crystal  case  theory  remark  quadrupole coupling C_Q of ¹⁷O [MHz]  field-gradient asymmetry η
InGaZnO4 in a low-density amorphous state at 4.75 g/cm³  O atom (bonded to 1 In and 2 Zn; 3.83 Å from the defect) at an O vacancy holding one H (charge +1; as H on metal; the missing O was bonded to 1 In, 1 Ga and 2 Zn; nearest metals Zn at 1.7 Å, Zn at 1.9 Å, Ga at 2.2 Å, In at 2.5 Å and Zn at 3.1 Å)  r2SCAN  such values missed their lab check; a learned potential made the glass  -3.74  0.56